DFT results

0.25 ML O(hcp)/Ru(0001)-(2×2), intact adsorbed SF4, coverage 0.99 per nm² | r²SCAN on r²SCAN+rVV10 geometries (remark: at best metastable, as a reacted form is lower; a bond of the surface opens) | work function Φ of the adsorbate/substrate system: 5.88 eV
gas-phase proton-transfer reaction Si(CH₃)₃(NH₂) + NH₃ → Si(CH₃)₂(NH₂)₂ + CH₄ | ωB97M-V//ωB97X-D3(BJ) (remark: this method missed its lab check on activation energies) | enthalpy of activation at 298 K (singlet pathway, from separated reactants): 190.6 kJ/mol
HfZrO4 [Pc], Sb on Hf's site, polar orthorhombic phase, Hf and Zr in alternate (001) planes, charge 0, spin 1/2, about C1 symmetry, nucleus: O with 2 Zr at 2.16 to 2.27 Å, 1 Sb at 2.17 Å and 1 Hf at 2.25 Å, 2.17 Å from the atom with the most spin | r²SCAN on HSE06 geometries (remark: this charge is never the stable one) | ¹⁷O NQCC: -2.44 MHz | integrated spin magnetization in the atom's Voronoi volume: 0.115 electrons
amorphous In-Ga-Zn oxide (In:Ga:Zn = 3:2:1), Ga atom (bonded to 4 O; 3.47 Å from the defect) at an O vacancy (charge 0; the missing O was bonded to 3 In; nearest metals In at 1.7 Å, In at 2.0 Å, In at 2.3 Å, Ga at 3.0 Å and Ga at 3.5 Å) | HSE06 on r²SCAN geometries (remark: such values missed their lab check; a learned potential made the glass) | ⁷¹Ga QCC (C_Q): 22.0 MHz
amorphous In-Ga mixed oxide with a molar In-to-Ga ratio of 3:1, In atom (bonded to 5 O at 2.11 to 2.19 Å), defect-free, quenched sample 6 | LAK on r²SCAN geometries (remark: such values missed their lab check, which had only other elements; a learned potential made the glass) | ¹¹⁵In quadrupole coupling C_Q (eQV_zz/h): 255 MHz
wurtzite (B4) ZnO with a bare (101̄0) surface, C atom (in CH3; bonded to 3 H, and to Zn of the surface) of the adsorbed product of the step GaMe3 → GaMe2* + Me*, coverage 0.75 per nm² | HSE06 ΔSCF on r²SCAN+rVV10 geometries (remark: its lab check passed, but had no case like this; the product may have lower forms) | C 1s binding energy (referenced to the vacuum level of the adsorbate-free surface, calibrated to one measured line): 287.67 eV
periclase (MgO), substitutional rhenium on the magnesium site (Re_Mg), charge +3, spin 1, about D4h symmetry, nucleus: Re with 6 O at 1.95 to 2.02 Å, part of the defect and with the most spin | PBEsol on HSE06 geometries (remark: transition-metal guests' couplings missed their lab check; the orbital term is left out, and may be large) | anisotropic ¹⁸⁷Re hyperfine constant b (A∥ = a + 2b): 114 MHz
Al3Sc [Pm-3m], L12 structure, in uniaxial strain normal to (110), lateral lattice held | r2SCAN (remark: past the first instability in r2SCAN) | tension-positive in-plane direct stress along [001] at the highest stress reached: 10.6 GPa | in-plane normal stress σ ⊥ [001] at σ_max (+ for tension): 7.47 GPa | min. Al-Al distance at max. stress (neighbors defined at zero strain): 2.89 angstrom | max. Al-Al interatomic distance at max. stress (zero-strain neighbor list): 3.93 angstrom | minimum Al–Sc distance at maximum stress among atoms that are neighbors in the unstrained crystal: 2.89 angstrom | longest Al-Sc distance at maximum stress among pairs that are neighbours in the undeformed lattice: 3.93 angstrom
polar orthorhombic (Pca21) HfO2 with Y on 6.25% of the cation sites and compensating vacancies on 1.56% of the O sites, (111) film at -1% biaxial strain, one quasi-random Hf30Y2O63 cell, uniform polarization reversal with the polar and spacer layers swapping roles | r2SCAN (remark: not checked against measurements) | energy barrier for polarization reversal: 66.0 meV per formula unit | E_reversed − E_initial (dopants fixed in place): 17.3 meV per formula unit | half of the polarisation reversal 2P_s along the c-axis: 49.7 μC/cm²
bare CoSi₂(111) slab whose topmost trilayer is Si–Co–Si, surface Si atom (bonded to 3 Co and 3 Si, and to Cl of the adsorbate; 0.1 Å below the adsorbate-free surface's top heavy atom; one of 3 alike) beside reacted SnCl4 (split into Cl2Sn (on Co and Si) and 2 × Cl (on Co and Si)), coverage 0.91 per nm² | r²SCAN+rVV10 (remark: other products may be lower) | min. Si-Co bond distance: 2.18 angstrom | distance from Si to its farthest bonded Co neighbor: 2.24 angstrom | minimum Si–Si bond length: 2.51 angstrom | upper end of the Si–Si bond-length range: 2.60 angstrom | silicon–chlorine bond distance to the adsorbate: 2.24 angstrom
silicon (100)-(2×1) with a single bromine on each dimer atom, etch step (*Si)2SiBr2 + Br2(g) → (*Si)SiBr3 + *SiBr (Br2 breaking the Si-Si back bond; once the site has reacted with 1 Br2), 1.18 nm² cell | RPBE//r²SCAN+rVV10 (remark: not checked against measurements; a ligand bridges two atoms, which the equation doesn't show; includes the strain of a crowded layer; one ligand starts as a bridge to another atom; other bonds change too) | reaction energy from the separated reactants to the product: 0.28 eV
MoN [Pnma], S trapped at a vacancy of N, S next to 6 Mo and 6 N | r2SCAN | d_min(S-Mo): 2.31 angstrom | d_min(S-N): 2.85 angstrom | distance from S to the nearest ideal N lattice site (vacant): 0.06 angstrom
amorphous In-Zn oxide (In:Zn = 1:2), O atom (bonded to 2 In and 2 Zn; 3.11 Å from the defect) at an O vacancy holding one H (charge -1; as H on metal; the missing O was bonded to 4 Zn; nearest metals Zn at 1.6 Å, Zn at 1.6 Å, Zn at 1.8 Å, Zn at 2.1 Å and Zn at 3.3 Å) | r2SCAN (remark: not checked against measurements; a learned potential made the glass; it may ionize in a larger cell; metals trap two of the electrons, and in HSE06 such forms are almost never as stable as charge +1; without the cell's charged background, about 0.2 eV higher per unit of positive charge; with the core hole its sign may differ) | O 1s XPS binding energy shift (initial-state approximation) referenced to the mean of all O sites in the defect-free film: 0.06 eV | initial-state O 1s core-level binding energy shift relative to the same atom in the defect-free structure: -0.02 eV
amorphous oxide with a metal composition of In:Ga:Zn = 1:3:6, O atom (bonded to 1 Ga and 3 Zn at 1.91 to 2.07 Å), defect-free, quenched sample 5 | LAK on r²SCAN geometries (remark: such values missed their lab check; a learned potential made the glass) | oxygen-17 quadrupolar coupling C_Q: -1.85 MHz
Ag at an Ta site in a-Ta₄N, mean over sites | r2SCAN (remark: not checked against measurements; a learned potential made the glass; only 2 sites gave a value; sites were chosen for an easy hop of the host's atom) | energy gained on bringing a Ta vacancy from far away to a neighbouring site: 0.09 eV
ordered ZnSe₀.₂₅S₀.₇₅ [P4̄3m, cubic], argon interstitial (Arᵢ), an ordered alloy | r²SCAN with HSE06 band edges (remark: the carriers may be the host's own; a lower state may be missing; a further charge may be stable) | maximum stable charge state, q_max: 2 e | lowest charge state that is stable: 0.00 e
nitrogen vacancy with added hydrogen near the interface between Si₃N₄ and (001) silicon, 0.3 Å into the amorphous Si3N4 from interface 1 | HSE06 (remark: one site in one model; the defect moves or rebonds away from this site; the passivant doesn't stay bonded at the defect; includes a wider rearrangement of the stack; not checked against measurements) | dissociation energy to release a free H atom with the Fermi level at the VBM of Si (positive if bound): 2.39 eV | binding energy relative to an isolated H atom with the Fermi level at Si midgap (positive = bound): 1.83 eV
amorphous Si₂N₂O surface with 1.7 NH₂/nm², 3.4 OH/nm² and 3.4 NH/nm², etch step (*NH)2(*O)Si(OH) + HF(g) + NH3(g) → (*NH)2SiF(OH) + *OH + NH3(g) (HF breaking the Si-O back bond, with NH3 as the proton's relay), at the Si that starts bonded to O at 1.62, O at 1.66, N at 1.70 and N at 1.73 Å, whose 1.66 Å bond breaks, 1.18 nm² cell | r²SCAN+rVV10 (remark: this method missed its lab check on barriers; a higher saddle may lie on the way; a proton is already shared or passed in the adsorbed state; its edge-sharing tetrahedra may be unusually reactive; one patch of a glass that a learned potential made; one site of one small amorphous model; the surface is metastable, as it has a lower form) | intrinsic activation barrier (referenced to the adsorbed reactants): 1.39 eV
aqueous acid attack by H₃O⁺ on cluster-modeled AlN (AlCl₂(H₂O)-NH₂) with hydrolytic Al-N bond rupture, 3 further explicit waters, etchant at 1 mol/L, hydrolysis | r²SCAN-D4/SMD//B3LYP-D4 (remark: this method missed its lab check; includes the metal's uptake of water; the metal may hold too few waters) | G(reactant complex) − G(separated reactants) at 25 °C: -17.1 kJ/mol | free energy of the activated complex relative to the isolated reactants, Al-N rupture and H transfer, 25 °C: 40.5 kJ/mol | free energy of the product complex with respect to the isolated reactants at 25 °C: -22.4 kJ/mol
CH3CH(CH2)CH3 adsorbed on Al-terminated θ-CuAl2(001) precovered with 2.7 (Cp) per nm², 1.83 nm² cell | rev-vdW-DF2 (remark: the layer rearranges into a higher form than its reference, and a lower one may exist) | adsorbate net charge from Bader charge analysis: -0.71 e | adsorbate-induced work function change: 0.13 eV | highest harmonic vibrational frequency of the adsorbate: 2999 cm-1
InP [F4̄3m, cubic], ordered alloy with bismuth at a site fraction x = 1/8 on the phosphorus sublattice, neutral In8P7Bi cell of symmetry F-43m, in shear on (111) along [11-2], other stresses relaxed | r2SCAN | interatomic distance of the most elongated In-Bi neighbor pair at 0% applied shear strain: 2.770 angstrom | interatomic distance of the most elongated In-Bi neighbor pair at 1.4% applied shear strain: 2.772 angstrom | interatomic distance of the most elongated In-Bi neighbor pair at 3.5% applied shear strain: 2.775 angstrom | interatomic distance of the most elongated In-Bi neighbor pair at 7% applied shear strain: 2.781 angstrom | interatomic distance of the most elongated In-Bi neighbor pair at 10.5% applied shear strain: 2.787 angstrom | interatomic distance of the most elongated In-Bi neighbor pair at 14% applied shear strain: 2.792 angstrom
zinc-blende AlAs [F-43m], C on As's site next to Si on Al's site, charge 0, atom: Si with 1 C at 1.90 Å and 3 As at 2.45 Å, part of the defect | PBEsol ΔSCF on r²SCAN geometries (remark: such values missed their lab check; one k-point can split like atoms by about 0.3 eV; the frozen core may make Si's shifts 10 to 20% too large) | Si 2p core-level binding energy shift relative to substitutional Si on the Al site in charge state +1: -0.23 eV
Al(CH₃)₂Cl* → Al(CH₃)₂* + Cl* over Al/Ni-terminated NiAl(110) carrying 2.4 dmap/nm², 1.64 nm² cell, dmap: 1-dimethylamino-2-propoxide | rev-vdW-DF2 (remark: the layer has a lower arrangement that the search missed) | Al-Cl separation at the saddle point for the dissociating bond: 3.20 angstrom | ν_imag of the transition state (magnitude, slab frozen): 37 cm-1 | q_Bader(ads) at the TS: -0.27 e | ΔE_ZPE‡ for the forward reaction: -0.01 eV
Si–O bond cleavage in SiF₃-OSi(OH)₃ (a cluster model of SiO₂) by HF in aqueous solution, no further explicit waters, etchant at 1 mol/L, associative path | r²SCAN-D4/SMD//B3LYP-D4 (remark: this method missed its lab check) | effective activation Gibbs energy at 25 °C (maximum rise above the lowest preceding minimum, reactants included): 91.7 kJ/mol | log10 of the per-bond transition state theory rate in s⁻¹ at 25 °C in 1 M etchant: -3.3